Computed values

| Crystal | Space group | System | Functional | Result |
|---|---|---|---|---|
| Sc8C5F3 | P-4m2 | - | PBEsol | γ (most stable face and termination) 1.04 J/m² |
| Ba$_{2}$Mg$_{4}$Ni$_{6}$Cu$_{3}$ | R-3m, No. 166 | - | r2SCAN | γ (most stable face and termination) 0.13 J/m²; work function of the most stable termination of the lowest-energy surface 1.93 eV |
| Ta$_{4}$Rh$_{9}$Pt$_{7}$ | P4/mmm, No. 123 | - | r2SCAN | γ (most stable face and termination) 1.50 J/m²; work function of the most stable termination of the lowest-energy surface 4.96 eV |
| Cs3Lu2Sc7Te12 | C2/m | - | r²SCAN+rVV10 | γ (most stable face and termination) 0.39 J/m² |
| Ba$_{2}$YIn$_{2}$O$_{3}$ | P4/nmm, No. 129 | - | r2SCAN | γ (most stable face and termination) 0.70 J/m² |
| Sm$_{9}$Si$_{2}$As$_{8}$ | R-3m, No. 166 | element: Si | r2SCAN | γ (most stable face and termination) 0.72 J/m²; work function of the most stable termination of the lowest-energy surface 3.90 eV; silicon share of the lowest-energy facet viewed down the surface normal 11 % |
| SrLa$_{6}$Al$_{2}$ThN$_{6}$ | Amm2, No. 38 | - | r2SCAN | γ (most stable face and termination) 0.75 J/m²; work function of the most stable termination of the lowest-energy surface 2.17 eV |
| BaThSc$_{2}$Ge$_{2}$N | P4/nmm, No. 129 | - | r2SCAN | γ (most stable face and termination) 0.20 J/m²; work function of the most stable termination of the lowest-energy surface 1.85 eV |
| CsPt$_{3}$CdIn$_{4}$ | P-4m2, No. 115 | - | r²SCAN+rVV10 | γ (most stable face and termination) 0.17 J/m²; work function of the most stable termination of the lowest-energy surface 1.52 eV |
| NbCuAg | Cmme, No. 67 | - | r2SCAN | γ (most stable face and termination) 0.81 J/m²; work function of the most stable termination of the lowest-energy surface 4.21 eV |
| BaSr$_{2}$La$_{3}$Te$_{6}$ | P4/mmm, No. 123 | - | r²SCAN+rVV10 | γ (most stable face and termination) 0.46 J/m² |
| Ba$_{5}$La$_{3}$Sb$_{6}$ | P2$_{1}$, No. 4 | - | r²SCAN+rVV10 | γ (most stable face and termination) 0.63 J/m²; work function of the most stable termination of the lowest-energy surface 2.32 eV |
| Ba$_{2}$YO$_{3}$ | P-3m1, No. 164 | - | r²SCAN+rVV10 | γ (most stable face and termination) 0.51 J/m²; work function of the most stable termination of the lowest-energy surface 2.55 eV |
| BaMgSi | P4/nmm, No. 129 | - | r²SCAN+rVV10 | γ (most stable face and termination) 0.40 J/m²; work function of the most stable termination of the lowest-energy surface 1.71 eV |
| CsTa2Se4 | Pmmn | - | r2SCAN | γ (most stable face and termination) 0.19 J/m²; work function of the most stable termination of the lowest-energy surface 2.48 eV |
| LaAc$_{2}$GaN$_{3}$ | R-3m, No. 166 | - | r2SCAN | γ (most stable face and termination) 0.46 J/m²; work function of the most stable termination of the lowest-energy surface 1.56 eV |
| RaCa$_{2}$La$_{9}$Cu$_{6}$N$_{12}$ | Amm2, No. 38 | - | r2SCAN | γ (most stable face and termination) 0.46 J/m² |
| Na$_{2}$Ti$_{15}$N$_{18}$ | P-31m, No. 162 | - | r2SCAN | γ (most stable face and termination) 0.71 J/m² |
| Pd$_{9}$Zn$_{9}$Si$_{2}$ | I4mm, No. 107 | - | r2SCAN | γ (most stable face and termination) 1.19 J/m² |
| Ba$_{10}$Sr$_{6}$La$_{4}$Cu$_{5}$O$_{10}$N$_{10}$ | Immm, No. 71 | - | PBEsol | γ (most stable face and termination) 0.22 J/m² |
| Ga$_{3}$Zr$_{8}$Si$_{5}$Te$_{8}$ | P-4m2, No. 115 | - | r2SCAN | γ (most stable face and termination) 0.07 J/m²; work function of the most stable termination of the lowest-energy surface 4.89 eV |
| CsBaMnCrN$_{4}$ | Pbcm, No. 57 | - | r2SCAN | γ (most stable face and termination) 0.14 J/m²; work function of the most stable termination of the lowest-energy surface 0.98 eV |
| Ra$_{5}$Sb$_{4}$Te$_{3}$ | R-3m, No. 166 | - | r²SCAN+rVV10 | γ (most stable face and termination) 0.47 J/m² |
| Ba$_{2}$HfNb$_{4}$O$_{9}$ | P4/mmm, No. 123 | - | r2SCAN | γ (most stable face and termination) 1.08 J/m²; work function of the most stable termination of the lowest-energy surface 1.30 eV |